crystal  case  method  remark  result
β-Si3N4(0001) with 6.0 OH and 6.0 NH per nm², carrying the product of O-H* + Ru(dmpd)2 → O-Ru(dmpd)* + Hdmpd  reaction Ru(dmpd)* + H2 → RuH* + Hdmpd, supercell area of 1.50 nm²  HSE06-D3(BJ)//r²SCAN+rVV10  not checked against measurements; the precursor's own reaction is doubtful; the slab has a lower form  reaction energy (from the separated reactants to the adsorbed products) -0.21 eV; reaction energy (from the separated reactants to the separated products) 2.34 eV; reaction energy (from the separated reactants to the separated products, with the surface annealed) 1.87 eV; desorption energy of the gaseous product 2.55 eV
clean ruthenium (0001) surface  reaction C12H28NSi* → CH2* + C11H26NSi* at a full inhibitor layer of (dimethylamino)dimethyl(octyl)silane (bound by SiMe2(nOct)(NMe2) → SiC12H28N* + ½ H2; 1.9 per nm²), supercell area of 1.57 nm²  r²SCAN+rVV10  this method missed its lab check on layers' densities and losses; some of the layer's molecules broke further as it was packed; the reference surface relaxed to a lower form  activation barrier 0.30 eV
clean tungsten (110) surface  (cyclopentadienyl)tris(dimethylamido)zirconium adsorbed on a full inhibitor layer of aniline (bound by aniline → C6H6N* + ½ H2; 2.7 per nm²), less one molecule per cell,, supercell area of 1.48 nm²  transition-state theory on rev-vdW-DF2//r²SCAN+rVV10  not checked against measurements; with estimated vibrations  Arrhenius activation energy of molecular desorption (250 °C) 1.53 eV; log10 of the rate constant of molecular desorption in s⁻¹ (150 °C) 5.9; log10 of the rate constant of molecular desorption in s⁻¹ (250 °C) 9.4; log10 of the rate constant of molecular desorption in s⁻¹ (350 °C) 11.8
TiN(111) with a full monolayer of O at the next-layer N lattice sites and 1/3 ML H bonded to O  tetrakis(dimethylamido)hafnium adsorbed on a full inhibitor layer of 3-hexyne (bound by hexyne + H* → C6H11*; 3.1 per nm²), less one molecule per cell,, 1.62 nm² periodic slab, gas held at 10 Pa  transition-state theory on rev-vdW-DF2//r²SCAN+rVV10  not checked against measurements; with estimated vibrations  log10 of the equilibrium fractional coverage by the intact molecule, ignoring reactions (250 °C) -10.9